At the transition-state theory on RPBE with r2SCAN+rVV10's prefactor level, a lone copper adatom at an A step on Cu(111) whose edge has antimony in every second site (remark: the same calculation in r2SCAN+rVV10 missed its lab check on barriers; the adatom is metastable, as it's lower once it enters or rearranges the surface; the added element's arrangement is assumed; the prefactor is assumed, and may be tenfold off) shows a rate per path of descending the step by exchange (25 °C) of 180000 s⁻¹, a rate per path of descending the step by exchange (100 °C) of 4.8e+06 s⁻¹, a rate per path of descending the step by exchange (250 °C) of 2e+08 s⁻¹ and a rate per path of descending the step by exchange (400 °C) of 1.5e+09 s⁻¹.
At the transition-state theory on PBEsol level, an isolated Ru adatom at the B step of Ru(0001) (triangular microfacet) whose edge row has Zn in every third site (remark: the same calculation in r2SCAN+rVV10 missed its lab check on barriers; functionals disagree on its spin; the added element's arrangement is assumed; the prefactor is assumed, and may be tenfold off) shows a rate per path of descending the step by exchange (25 °C) of 1e+09 s⁻¹, a rate per path of descending the step by exchange (100 °C) of 5.3e+09 s⁻¹, a rate per path of descending the step by exchange (250 °C) of 3.3e+10 s⁻¹ and a rate per path of descending the step by exchange (400 °C) of 9.3e+10 s⁻¹.
At the transition-state theory on PBEsol with r2SCAN+rVV10's prefactor level, Ag/Ag(100), single adatom at a close-packed step (remark: the same calculation in r2SCAN+rVV10 missed its lab check on barriers; the prefactor is assumed, and may be tenfold off) shows a rate per path of descending the step by exchange (25 °C) of 360 s⁻¹, a rate per path of descending the step by exchange (100 °C) of 34000 s⁻¹, a rate per path of descending the step by exchange (250 °C) of 6.1e+06 s⁻¹ and a rate per path of descending the step by exchange (400 °C) of 1.1e+08 s⁻¹.
According to transition-state theory on PBEsol with r2SCAN+rVV10's prefactor, a single Ir adatom at a B-type step on Ir(111) with Mg in every other edge site (remark: the same calculation in r2SCAN+rVV10 missed its lab check on barriers; the adatom is metastable, as it's lower once it enters or rearranges the surface; the added element's arrangement is assumed; the prefactor is assumed, and may be tenfold off) has a rate per path of descending the step by exchange (25 °C) of 24000 s⁻¹, a rate per path of descending the step by exchange (100 °C) of 970000 s⁻¹, a rate per path of descending the step by exchange (250 °C) of 6.5e+07 s⁻¹ and a rate per path of descending the step by exchange (400 °C) of 6.7e+08 s⁻¹.
According to transition-state theory on RPBE, a single Cu adatom at a B step (with a triangular microfacet) of fcc Co(111) (remark: the same calculation in r2SCAN+rVV10 missed its lab check on barriers; the prefactor is assumed, and may be tenfold off) has a rate per path of descending the step by exchange (25 °C) of 590000 s⁻¹, a rate per path of descending the step by exchange (100 °C) of 1.2e+07 s⁻¹, a rate per path of descending the step by exchange (250 °C) of 3.5e+08 s⁻¹ and a rate per path of descending the step by exchange (400 °C) of 2.3e+09 s⁻¹.
At the transition-state theory on r2SCAN+rVV10 level, a single Mo adatom at a close-packed step, with Sn in every second site of its edge, of Mo(110) (remark: this method missed its lab check on barriers; the adatom is metastable, as it's lower once it enters or rearranges the surface; the slab's magnetism may be an artefact; the added element's arrangement is assumed; the prefactor is assumed, and may be tenfold off) shows a rate per path of descending the step by exchange (25 °C) of 2.5 s⁻¹, a rate per path of descending the step by exchange (100 °C) of 620 s⁻¹, a rate per path of descending the step by exchange (250 °C) of 330000 s⁻¹ and a rate per path of descending the step by exchange (400 °C) of 1.1e+07 s⁻¹.
At the transition-state theory on RPBE with PBEsol's prefactor level, a single Rh adatom at an A step (with a square microfacet), with Al in every second site of its edge, of Rh(111) (remark: the same calculation in r2SCAN+rVV10 missed its lab check on barriers; the added element's arrangement is assumed; the prefactor is assumed, and may be tenfold off) shows a rate per path of descending the step by exchange (25 °C) of 2.9e+06 s⁻¹, a rate per path of descending the step by exchange (100 °C) of 4.3e+07 s⁻¹, a rate per path of descending the step by exchange (250 °C) of 9.4e+08 s⁻¹ and a rate per path of descending the step by exchange (400 °C) of 5.2e+09 s⁻¹.
According to transition-state theory on PBEsol with r2SCAN+rVV10's prefactor, a lone aluminum adatom at an A step on Al(111) whose edge has germanium in every second site (remark: the same calculation in r2SCAN+rVV10 missed its lab check on barriers; the adatom is metastable, as it's lower once it enters or rearranges the surface; the added element's arrangement is assumed; the prefactor is assumed, and may be tenfold off) has a rate per path of descending the step by exchange (25 °C) of 1.6e+10 s⁻¹ and a rate per path of descending the step by exchange (100 °C) of 4.5e+10 s⁻¹.
According to transition-state theory on RPBE with PBEsol's prefactor, a Mo monomer at a close-packed step on Ta(110) (remark: the same calculation in r2SCAN+rVV10 missed its lab check on barriers; the prefactor is assumed, and may be tenfold off) has a rate per path of descending the step by exchange (25 °C) of 290000 s⁻¹, a rate per path of descending the step by exchange (100 °C) of 7e+06 s⁻¹, a rate per path of descending the step by exchange (250 °C) of 2.7e+08 s⁻¹ and a rate per path of descending the step by exchange (400 °C) of 2e+09 s⁻¹.